{"formula": "hexagonal close-packed Pd", "case": "(10-10) in-plane biaxial strain of +2%", "xc": "EAM (force field)", "energy relative to the unstrained cell [meV/atom]": 8.985, "mean in-plane stress, positive in tension [GPa]": 4.715}
{"formula": "InO6ScZn3", "sg": "R3m, #160", "case": "uniaxially strained by +3% along [11-20]", "xc": "GGA-PBEsol", "energy relative to the unstrained cell [meV/atom]": 4.245, "uniaxial stress, positive in tension [GPa]": 3.708}
{"formula": "HfNZr", "sg": "Cmmm, #65", "case": "(100) in-plane biaxial strain of -3.6%", "xc": "SevenNet-l3i5 (machine-learned potential)", "energy relative to the unstrained cell [meV/atom]": 41.75, "mean in-plane stress, positive in tension [GPa]": -12.02}
{"formula": "N3Sc2Y", "sg": "P-3m1, #164", "case": "(0001) in-plane biaxial strain of +0.5%", "xc": "PET-OMat-S (machine-learned potential)", "energy relative to the unstrained cell [meV/atom]": 0.787, "mean in-plane stress, positive in tension [GPa]": 2.010}
{"formula": "MnNPV", "sg": "Cc, #9", "case": "(001) in-plane biaxial strain of -1.6%", "xc": "GGA-PBEsol", "energy relative to the unstrained cell [meV/atom]": 4.490, "mean in-plane stress, positive in tension [GPa]": -3.887}
{"formula": "CoFe9PdPt", "sg": "Pm, #6", "case": "uniaxially strained by -1.6% along [001]", "xc": "EAM (force field)", "energy relative to the unstrained cell [meV/atom]": 2.044, "uniaxial stress, positive in tension [GPa]": -3.419}
{"formula": "Co5Pd", "sg": "P-3m1", "case": "-2.4% uniaxial strain along [1-100], other dimensions held", "xc": "MACE-MPA-0 (machine-learned potential)", "energy relative to the unstrained cell [meV/atom]": 6.853, "uniaxial stress, positive in tension [GPa]": -7.927}
{"formula": "AlLuO3", "sg": "P63/mmc, #194", "case": "(10-10) in-plane biaxial strain of -1%", "xc": "r²SCAN", "energy relative to the unstrained cell [meV/atom]": 2.542, "mean in-plane stress, positive in tension [GPa]": -3.273}
{"formula": "Ge3Si5C4", "sg": "Pm", "case": "-2.4% biaxial strain in the (100) plane", "xc": "GGA-PBE", "remark": "doubtful", "energy relative to the unstrained cell [meV/atom]": 9.679}
{"formula": "PbTe", "sg": "P63/mmc", "case": "-1.5% biaxial strain in the (0001) plane", "xc": "GGA-PBE", "energy relative to the unstrained cell [meV/atom]": 2.645, "mean in-plane stress, positive in tension [GPa]": -0.785}
{"formula": "HfO4Ti", "sg": "I-4m2, #119", "case": "(001) in-plane biaxial strain of -1%", "xc": "PET-OMat-S (machine-learned potential)", "energy relative to the unstrained cell [meV/atom]": 2.267, "mean in-plane stress, positive in tension [GPa]": -2.817}
{"formula": "Cr2AlAs", "sg": "P21", "case": "+3% biaxial strain in the (100) plane", "xc": "PET-OMat-S (machine-learned potential)", "energy relative to the unstrained cell [meV/atom]": 16.55, "mean in-plane stress, positive in tension [GPa]": 6.216}
{"formula": "Ba2SI2", "sg": "Ibam", "case": "-3% uniaxial strain along [010]", "xc": "GGA-PBE", "energy relative to the unstrained cell [meV/atom]": 3.530, "uniaxial stress, positive in tension [GPa]": -0.818}
{"formula": "Hf3N2", "sg": "R3m", "case": "+1.6% biaxial strain in the (10-10) plane, other dimensions held", "xc": "CHGNet 0.3.0 (machine-learned potential)", "energy relative to the unstrained cell [meV/atom]": 8.485, "mean in-plane stress, positive in tension [GPa]": 5.579}
{"formula": "N4Ti2VZr", "sg": "P2/m, #10", "case": "biaxially strained by +2% in the (010) plane, cell otherwise fixed", "xc": "PET-OMat-S (machine-learned potential)", "energy relative to the unstrained cell [meV/atom]": 14.03, "mean in-plane stress, positive in tension [GPa]": 10.62}
{"formula": "Cu2InSe4Tl", "sg": "I-4, #82", "case": "uniaxially strained by +2.4% along [001]", "xc": "PET-OMAD-S (machine-learned potential)", "energy relative to the unstrained cell [meV/atom]": 1.327, "uniaxial stress, positive in tension [GPa]": 0.753}
{"formula": "L11 CuPt", "sg": "R-3m, #166", "case": "(0001) in-plane biaxial strain of +1%", "xc": "PET-OMAD-S (machine-learned potential)", "energy relative to the unstrained cell [meV/atom]": 3.057, "mean in-plane stress, positive in tension [GPa]": 3.555}
{"formula": "CdS3SeZn3", "sg": "R3m, #160", "case": "biaxially strained by +3% in the (0001) plane, cell otherwise fixed", "xc": "SevenNet-0 (machine-learned potential)", "energy relative to the unstrained cell [meV/atom]": 17.25, "mean in-plane stress, positive in tension [GPa]": 3.813}
{"formula": "BaF4Sr", "sg": "P4/mmm, #123", "case": "(100) in-plane biaxial strain of +1%", "xc": "PET-MAD-S 1.6 (machine-learned potential)", "energy relative to the unstrained cell [meV/atom]": 1.430, "mean in-plane stress, positive in tension [GPa]": 1.208}
{"formula": "NbS6SbSr", "sg": "P312, #149", "case": "uniaxially strained by +3% along [0001]", "xc": "optB86b-vdW", "energy relative to the unstrained cell [meV/atom]": 1.990, "uniaxial stress, positive in tension [GPa]": 0.938}
{"formula": "AlGaIn2Sb4", "sg": "Fmm2, #42", "case": "(001) in-plane biaxial strain of +1.5%", "xc": "GGA-PBE", "energy relative to the unstrained cell [meV/atom]": 2.665, "mean in-plane stress, positive in tension [GPa]": 0.895}
{"formula": "AlAs4Ga6N3", "sg": "R3m, #160", "case": "(0001) in-plane biaxial strain of +1%", "xc": "GGA-PBEsol", "energy relative to the unstrained cell [meV/atom]": 1.858, "mean in-plane stress, positive in tension [GPa]": 1.707}
{"formula": "O2Si", "sg": "P6222, #180", "case": "(10-10) in-plane biaxial strain of +2%", "xc": "rigid-ion Morse (force field)", "energy relative to the unstrained cell [meV/atom]": 7.282, "mean in-plane stress, positive in tension [GPa]": 4.176}
{"formula": "FeNi2B3", "sg": "C2/m", "case": "+1.5% shear strain between [100] and [010]", "xc": "MACE-MPA-0 (machine-learned potential)", "energy relative to the unstrained cell [meV/atom]": 0.747, "shear stress [GPa]": 2.019}